ordered Sn$_{0.25}$Si$_{0.75}$ (P$\bar{4}$m2), As$_{\mathrm{Sn}}$ (site 2 of 2), 1 in 6 by PET-OMat-S (machine-learned potential) -> substitution energy E$_{sub}$ 0.0 eV
Pb$_{7}$S$_{8}$Sn (I4/mmm), In$_{\mathrm{Pb}}$ (site 1 of 2), 1 in 14 by PBEsol -> substitution energy E$_{sub}$ 0.4 eV
CoCrV$_{2}$ (P4/mmm), Cu$_{\mathrm{Co}}$, 1 in 8 by SevenNet-l3i5 (machine-learned potential) (remark: doubtful: it relaxed to a cell whose proportions differ from the given one's by over 8%) -> substitution energy E$_{sub}$ 0.3 eV
FNaO$_{4}$SZn (C2/c), Cl$_{\mathrm{O}}$ (site 2 of 2), 1 in 16 by HSE06 -> substitution energy E$_{sub}$ 3.2 eV
2H-WTe2 (P63/mmc), Na substituting for W, 1 in 8 by PET-MAD-S 1.6 (machine-learned potential) (remark: doubtful: it includes the strain energy of another functional's geometry) -> substitution energy E$_{sub}$ 0.8 eV
CuGaY$_{2}$ (P4/mmm), Li$_{\mathrm{Ga}}$, 1 in 8 by PET-OMAD-S (machine-learned potential) -> substitution energy E$_{sub}$ 1.2 eV
AsHf$_{2}$ (P31m), Pb$_{\mathrm{As}}$ (site 1 of 2), 1 in 9 by r2SCAN -> substitution energy E$_{sub}$ 2.9 eV
Nb$_{3}$Rh (Pm$\bar{3}$n), W$_{\mathrm{Nb}}$, 1 in 24 by r2SCAN+rVV10 (remark: doubtful: it includes the strain energy of another functional's geometry) -> substitution energy E$_{sub}$ 0.6 eV
Zr2Ta2MoC5 (Cm), Sn substituting for Ta (site 1 of 2), 1 in 6 by PBEsol -> substitution energy E$_{sub}$ 5.6 eV
CGaMo$_{2}$ MAX phase (P6$_{3}$/mmc), In$_{\mathrm{Mo}}$, 1 in 16 by r2SCAN+SOC (remark: doubtful: it includes the strain energy of another functional's geometry) -> substitution energy E$_{sub}$ 2.4 eV
Au$_{2}$CaIn (P6$_{3}$/mmc), Sn$_{\mathrm{In}}$, 1 in 8 by LDA (remark: doubtful: it includes the strain energy of another functional's geometry) -> substitution energy E$_{sub}$ 0.1 eV
AlMgSn$_{2}$Sr (I$\bar{4}$m2), Sb$_{\mathrm{Sn}}$, 1 in 10 by HSE06 -> substitution energy E$_{sub}$ -0.5 eV
magnesium copper oxide MgCuO2 (Cmme), Li on the Cu site (Li_Cu), 1 out of 8 by HSE06 (remark: doubtful: the cells may differ in a second way, such as a distortion that only some of them made, so their differences needn't come from the stated change) -> substitution energy E$_{sub}$ -3.0 eV
Ba$_{2}$Cd$_{2}$Sb$_{3}$ (C2/m), In$_{\mathrm{Cd}}$ (site 1 of 2), 1 in 8 by HSE06 (remark: doubtful: it includes the strain energy of another functional's geometry) -> substitution energy E$_{sub}$ 0.5 eV
C14 TaCo2 (P63/mmc), Mo substituting for Ta, 1 in 12 by HSE06 (remark: doubtful) -> substitution energy E$_{sub}$ 0.0 eV
ordered HgS0.2Se0.2Te0.6 (Cm, no. 8), Cl_Te defect (site 3 of 3), 1 out of 9 by HSE06 (remark: doubtful: it includes the strain energy of another functional's geometry) -> substitution energy E$_{sub}$ -0.5 eV
cubic aluminum phosphide, vanadium atom occupying an aluminum lattice site, 1 in 27 by r2SCAN+D3(BJ) -> substitution energy E$_{sub}$ 1.3 eV
In$_{3}$La$_{2}$MgZn$_{4}$ (C222), Ag$_{\mathrm{In}}$ (4-fold site), 1 in 9 by r2SCAN+SOC -> substitution energy E$_{sub}$ 0.9 eV
HfW2RuO8 (Cmm2), N substituting for O (site 1 of 4), 1 in 16 by r2SCAN -> substitution energy E$_{sub}$ 2.7 eV
karrooite (magnesium dititanate), Ta$_{\mathrm{Ti}}$, 1 in 12 by PBEsol -> substitution energy E$_{sub}$ 1.0 eV
CaCuScSe$_{3}$ (Cmcm), Pt$_{\mathrm{Cu}}$, 1 in 6 by OFR2 (remark: doubtful: it includes the strain energy of another functional's geometry) -> substitution energy E$_{sub}$ 1.0 eV
CN$_{4}$Nb$_{3}$Ta$_{2}$ (P$\bar{6}$m2), O$_{\mathrm{N}}$ (next to 3 Nb and 3 Ta), 1 in 16 by r2SCAN -> substitution energy E$_{sub}$ -1.7 eV
BiSr$_{4}$Te$_{3}$ (Pm$\bar{3}$m), I$_{\mathrm{Te}}$, 1 in 12 by r2SCAN -> substitution energy E$_{sub}$ -1.0 eV
AgAlO$_{8}$Se$_{2}$ (C2/m), S$_{\mathrm{Se}}$, 1 in 8 by HSE06 (remark: doubtful: it includes the strain energy of another functional's geometry) -> substitution energy E$_{sub}$ -3.6 eV